Compound; Symmetry; Method; Result
Sc6Ga5Al; Immm; DFT-r2SCAN; formation enthalpy -0.6 eV per atom
K2PaF7; C2/c; DFT-r2SCAN; "dNN(Pa–F) 2.16 Å; dNN(K–F) 2.64 Å"
BaIr2GaAs; I4mm; DFT-r2SCAN; "C_abs/V of a small sphere in water (400–700 nm) 16 μm²/μm³; C_abs/V of a small sphere in water (700–1350 nm) 5.5 μm²/μm³"
Cs2HgGeCl6; Fm-3m; r2SCAN+rVV10; me* 0.24 m_0